| crystal | symmetry | method | energy width ΔE of the hyperbolic window [eV] | average interband dielectric loss factor ε″ over the 800–2500 nm band |
|---|---|---|---|---|
| Pd5Sn3 | Cmmm | r2SCAN meta-GGA | 0.00 | 27 |
| InGa₅ | P4/mmm, No. 123 | r2SCAN meta-GGA | 0.00 | 57 |
| Y₄SbSe₃ | Cmmm, No. 65 | r2SCAN+rVV10 | 0.00 | 16 |
| Sr2Mg3Au2 | C2/m | r2SCAN meta-GGA | 0.00 | 41 |
| CaIr₂Ga₂ | P4/nmm, No. 129 | r2SCAN meta-GGA | 0.00 | 37 |
| Y₄Au₃Ga | Pmm2, No. 25 | r2SCAN meta-GGA | 0.00 | 37 |
| Ca5MgCu2 | Immm | r2SCAN meta-GGA | 0.00 | 37 |
| PdAu₂Zn₈ | Imm2, No. 44 | r2SCAN meta-GGA | 0.00 | 51 |